Simulation summary

Crystal  System  Method  Remark  Result
Al(C₂H₅)₃I at Al-terminated ZrAl₃(110) (D0₂₃ phase)  -  RPBE//rev-vdW-DF2  the same calculation in rev-vdW-DF2 missed its lab check  formation energy (reference phases: Al(s), CH₄(g), HI(g), H₂(g)) 3.50 eV
CCHCHCCCHCHC on Ir(100)  -  RPBE//rev-vdW-DF2  the same calculation in rev-vdW-DF2 missed its lab check  ΔE_form (ref. CH₄(g) and H₂(g)) 9.95 eV
HCO adsorbate on ruthenium (10-15) with ethylbenzene preadsorbed at an areal density of 1.8 nm⁻²  1.69 nm² cell, PhEt: ethylbenzene  rev-vdW-DF2  this method missed its lab check on clean surfaces  formation energy (gas-phase references: CH₄, H₂O, H₂) 0.83 eV
nitrogen substituting for oxygen in amorphous indium gallium zinc oxide (In:Ga:Zn = 1:1:4)  on the site of the oxygen atom that had bonds of 1.83, 1.98 and 2.05 Å to Ga, Zn and In, EF at the bottom of the conduction band, with respect to ½N₂ and ½O₂  DD-PBE0  a learned potential made the glass; not checked against measurements, and a related check on crystals missed; one site in one model; includes a lasting rearrangement of the glass  defect formation energy, q = +1 5.36 eV
interstitial O near the interfaces of the HfO₂/SiO₂ stack on Si(001)  0.6 Å into the Si from interface 1, the upper (001) face of Si against SiO2, bonded to 2 Si at charge 0, bonded to 2 Si at charge -2, Fermi level at the VBM of Si, against O2 molecules  HSE  one site in one model; its rebonding leaves an atom further out short of a bond; its depth differs with its charge; not checked against measurements  formation energy (q = -2) 0.39 eV
AlH(CH₃) on Al/Ir-terminated IrAl(110) at an initial Al adatom coverage of 3.9 × 10¹⁴ cm⁻²  1.02 nm² surface supercell  rev-vdW-DF2  this method missed its lab check on clean surfaces; an adsorbed state may be short-lived  formation energy referenced to solid aluminum and CH₄ gas -0.72 eV
SiH2I adsorbed on Si-terminated tetragonal MoSi2(112) precovered with 6.5 Br per nm²  1.24 nm² cell  optB88-vdW//rev-vdW-DF2  the same calculation in rev-vdW-DF2 missed its lab check on clean surfaces; the surface itself rearranges; the layer has a lower arrangement that the search missed  formation energy (gas-phase references: SiH₄, HI, H₂) -0.78 eV; change in E_ads with respect to the pristine surface (positive = less strongly bound) 0.99 eV
fluorine substituting for oxygen in amorphous indium gallium zinc oxide (In:Ga:Zn = 2:2:1)  O site, pre-defect bonds to In of 2.05/2.13/2.16 Å, EF = EC, vs. ½F₂ and ½O₂  DD-PBE0  a learned potential made the glass; not checked against measurements; one site in one model; includes a lasting rearrangement of the glass  defect formation energy, q = -1 -0.75 eV
CH₃O adsorbed on the Mo(321) surface precovered with 1.2 × 10^14 C₆H₆/cm²  1.67 nm² surface supercell  rev-vdW-DF2  this method missed its lab check on clean surfaces  formation energy (gas-phase references: CH₄, H₂O, H₂) -0.81 eV
SiH₃SiH₂SiH₂ adsorbed on Si-terminated CoSi₂(111) precovered with 5.4 Co per nm²  1.12 nm² surface supercell  r2SCAN+rVV10//rev-vdW-DF2  the same calculation in rev-vdW-DF2 missed its lab check on clean surfaces; may include the slab's own magnetism; an adsorbate has partly split  ΔE_form (ref. SiH₄(g) and H₂(g)) -3.97 eV
Al(hfac)Cl adsorbed on Al/Cu-terminated η2-CuAl(001) (axes b < c < a)  hfac: hexafluoroacetylacetonate  r2SCAN+rVV10//rev-vdW-DF2  the same calculation in rev-vdW-DF2 missed its lab check  formation energy referenced to solid Al and gaseous HCl, H₂O, CH₄, HF and H₂ 4.58 eV
TaCl adsorbed on Al-terminated Al3Ta(110) precovered with 17.2 Al per nm²  1.4 nm² cell  RPBE//rev-vdW-DF2  the same calculation in rev-vdW-DF2 missed its lab check on clean surfaces; the surface itself rearranges  formation energy w.r.t. Ta(s) + HCl(g) + H₂(g) -0.40 eV; change in E_ads with respect to the pristine surface (positive = less strongly bound) -0.18 eV